DFT results

P63/mmc Er(10-11) on Pm-3m KHgF3(110) by r2SCAN+rVV10 → shortest distance across the interface 2.07 Å, interface dipole Δ -1.84 eV
Hf5Si3(10-10) on top of MgAs4(100) by r2SCAN+rVV10 → shortest distance across the interface 2.34 Å, interface dipole Δ -0.71 eV
HfW2(110) on top of tellurium(10-10) by r2SCAN+rVV10 → shortest distance across the interface 2.65 Å, interface dipole Δ -0.44 eV
chromium(100) on top of yttrium oxide (110) by r2SCAN+rVV10 → shortest distance across the interface 1.98 Å, interface dipole Δ 2.41 eV